DFT results

| compound | symmetry | theory | result |
|---|---|---|---|
| rhombohedral PbB₂ZrO₆ | R3̄ | DFT-HSE06 | computed widest gap near the Fermi level 5.440 eV; computed gap between filled and empty levels 5.440 eV |
| HfNbCSn | P-3m1 | DFT-PBEsol | bulk modulus 162 GPa |